Simulation summary

At the PBEsol+DMFT level, CrPt2Ni (space group P4/mmm) shows a maximum long-time d-shell magnetic moment in the paramagnetic phase of 3.319 μ_B and a largest unscreened (instantaneous) d-shell local moment of 3.611 μ_B.

At the PBEsol+DMFT level, Mn2TiCrTe6 (space group R3) shows a maximum long-time d-shell magnetic moment in the paramagnetic phase of 3.883 μ_B and a largest unscreened (instantaneous) d-shell local moment of 3.986 μ_B.

According to PBEsol+DMFT, rubidium cobalt trichloride (space group P6_3/mmc) has a maximum long-time d-shell magnetic moment in the paramagnetic phase of 2.850 μ_B and a largest unscreened (instantaneous) d-shell local moment of 2.877 μ_B.

At the PBEsol+DMFT level, Zr_Ti (next to 8 Mn) in Ti4Mn3Fe (space group P4/mmm) (1 in every 16 substituted) shows a maximum long-time d-shell magnetic moment in the paramagnetic phase of 0.931 μ_B and a largest unscreened (instantaneous) d-shell local moment of 2.201 μ_B.

According to PBEsol+DMFT, a film, in (0001) orientation, of Sc3Rh2 (approx. thickness 11 Å, Lu instead of the outermost Sc) has a maximum long-time d-shell magnetic moment in the paramagnetic phase of 0.014 μ_B, a largest unscreened (instantaneous) d-shell local moment of 1.165 μ_B and a quasi-particle mass in units of the bare band mass of 1.007.

According to PBEsol+DMFT, Fe2Co4Si3Ge (space group Pmm2) has a maximum long-time d-shell magnetic moment in the paramagnetic phase of 1.758 μ_B and a largest unscreened (instantaneous) d-shell local moment of 2.260 μ_B.

At the PBEsol+DMFT level, LaLuCu2O5 (space group Cm) shows a maximum long-time d-shell magnetic moment in the paramagnetic phase of 0.391 μ_B, a largest unscreened (instantaneous) d-shell local moment of 0.908 μ_B and a quasi-particle mass in units of the bare band mass of 1.865.

According to PBEsol+DMFT, neutral v_N (next to 6 Zr) in HfZr2V2N5 (space group R-3m) (40 atoms per supercell) has a maximum long-time d-shell magnetic moment in the paramagnetic phase of 1.845 μ_B and a largest unscreened (instantaneous) d-shell local moment of 2.372 μ_B.

According to PBEsol+DMFT, W_Mo (site 1 of 2) in Ta4NbMo2C7 (space group Cm) (1 in every 6 substituted) has a maximum long-time d-shell magnetic moment in the paramagnetic phase of 0.140 μ_B and a largest unscreened (instantaneous) d-shell local moment of 1.736 μ_B.

At the PBEsol+DMFT level, the Ni2SeTe2 (001) surface (space group P-1) (5.0 Å thick film) shows a maximum long-time d-shell magnetic moment in the paramagnetic phase of 0.142 μ_B, a largest unscreened (instantaneous) d-shell local moment of 1.048 μ_B and a quasi-particle mass in units of the bare band mass of 1.260.

At the PBEsol+DMFT level, perovskite copper selenite shows a maximum long-time d-shell magnetic moment in the paramagnetic phase of 0.890 μ_B and a largest unscreened (instantaneous) d-shell local moment of 0.956 μ_B.

According to PBEsol+DMFT, Co substituting for Zn in Cu2ZnGeTe4 (space group I-4) (1 in 4) has a maximum long-time d-shell magnetic moment in the paramagnetic phase of 2.804 μ_B and a largest unscreened (instantaneous) d-shell local moment of 2.866 μ_B.

According to PBEsol+DMFT, cubic perovskite BaNbO3 (space group Pm-3m) has a maximum long-time d-shell magnetic moment in the paramagnetic phase of 0.209 μ_B and a largest unscreened (instantaneous) d-shell local moment of 1.489 μ_B.

At the PBEsol+DMFT level, a neutral Ga-on-Mo antisite in Hf2MoGa5 (space group I4/mmm) (32-atom cell) shows a maximum long-time d-shell magnetic moment in the paramagnetic phase of 0.241 μ_B and a largest unscreened (instantaneous) d-shell local moment of 1.736 μ_B.

According to PBEsol+DMFT, NdCoSb2 (space group P4/nmm) has a maximum long-time d-shell magnetic moment in the paramagnetic phase of 0.562 μ_B, a largest unscreened (instantaneous) d-shell local moment of 1.460 μ_B and a quasi-particle mass in units of the bare band mass of 1.987.

According to PBEsol+DMFT, neutral Se_Pt (site 2 of 3) in VPt3Se8 (space group P2/m) (24 atoms per supercell) has a maximum long-time d-shell magnetic moment in the paramagnetic phase of 1.730 μ_B and a largest unscreened (instantaneous) d-shell local moment of 2.342 μ_B.

According to PBEsol+DMFT, Ni substituting for Co (site 3 of 3) in Fe2Co3Pd (space group P3m1) (16.7% Ni) has a maximum long-time d-shell magnetic moment in the paramagnetic phase of 2.134 μ_B and a largest unscreened (instantaneous) d-shell local moment of 2.544 μ_B.

At the PBEsol+DMFT level, α-nickel molybdate shows a maximum long-time d-shell magnetic moment in the paramagnetic phase of 1.833 μ_B and a largest unscreened (instantaneous) d-shell local moment of 1.887 μ_B.

At the PBEsol+DMFT level, the Hf2Ru6C (111) surface (space group Fm-3m) (4.6 Å thick film) shows a maximum long-time d-shell magnetic moment in the paramagnetic phase of 0.205 μ_B, a largest unscreened (instantaneous) d-shell local moment of 1.556 μ_B and a quasi-particle mass in units of the bare band mass of 1.196.

According to PBEsol+DMFT, MnAl11Au (space group Cm) has a maximum long-time d-shell magnetic moment in the paramagnetic phase of 0.485 μ_B and a largest unscreened (instantaneous) d-shell local moment of 1.967 μ_B.

At the PBEsol+DMFT level, neutral v_Se (site 3 of 4) in MoVS2Se2 (space group Pm) (24 atoms per supercell) shows a maximum long-time d-shell magnetic moment in the paramagnetic phase of 0.252 μ_B and a largest unscreened (instantaneous) d-shell local moment of 1.852 μ_B.

According to PBEsol+DMFT, Cu3AlS4 (space group I-42m) has a maximum long-time d-shell magnetic moment in the paramagnetic phase of 0.037 μ_B and a largest unscreened (instantaneous) d-shell local moment of 0.487 μ_B.

According to PBEsol+DMFT, In_V (site 1 of 2) in V4GaSiN2 (space group P-6m2) (1 in every 16 substituted) has a maximum long-time d-shell magnetic moment in the paramagnetic phase of 0.330 μ_B and a largest unscreened (instantaneous) d-shell local moment of 1.882 μ_B.

According to PBEsol+DMFT, B_Ge in orthorhombic copper germanate (space group Pmma) (1 in every 8 substituted) (remark: not the ground state) has a maximum long-time d-shell magnetic moment in the paramagnetic phase of 0.780 μ_B and a largest unscreened (instantaneous) d-shell local moment of 0.927 μ_B.

According to PBEsol+DMFT, FeIr3 (space group Pm-3m) has a maximum long-time d-shell magnetic moment in the paramagnetic phase of 1.161 μ_B and a largest unscreened (instantaneous) d-shell local moment of 2.172 μ_B.

At the PBEsol+DMFT level, Ge_Sn in A15 V3Sn (space group Pm-3n) (1 in every 8 substituted) shows a maximum long-time d-shell magnetic moment in the paramagnetic phase of 0.428 μ_B and a largest unscreened (instantaneous) d-shell local moment of 1.965 μ_B.

According to PBEsol+DMFT, Au_Rh in CrFe4Rh (space group F-43m) (1 in every 4 substituted) has a maximum long-time d-shell magnetic moment in the paramagnetic phase of 1.614 μ_B and a largest unscreened (instantaneous) d-shell local moment of 2.732 μ_B.

According to PBEsol+DMFT, Mn2CoSi (space group I4/mmm) has a maximum long-time d-shell magnetic moment in the paramagnetic phase of 2.931 μ_B and a largest unscreened (instantaneous) d-shell local moment of 3.225 μ_B.

According to PBEsol+DMFT, MgCoGe (space group P4/nmm) has a maximum long-time d-shell magnetic moment in the paramagnetic phase of 0.159 μ_B, a largest unscreened (instantaneous) d-shell local moment of 1.371 μ_B and a quasi-particle mass in units of the bare band mass of 1.289.

According to PBEsol+DMFT, the FeAuSb4 (010) surface (space group P2_1/c) (12.8 Å thick film) has a maximum long-time d-shell magnetic moment in the paramagnetic phase of 0.663 μ_B, a largest unscreened (instantaneous) d-shell local moment of 1.825 μ_B and a quasi-particle mass in units of the bare band mass of 1.396.

At the PBEsol+DMFT level, VFePt2 (space group P4/mmm) shows a maximum long-time d-shell magnetic moment in the paramagnetic phase of 1.787 μ_B and a largest unscreened (instantaneous) d-shell local moment of 2.402 μ_B.

According to PBEsol+DMFT, L12 Fe3Ge has a maximum long-time d-shell magnetic moment in the paramagnetic phase of 1.765 μ_B and a largest unscreened (instantaneous) d-shell local moment of 2.314 μ_B.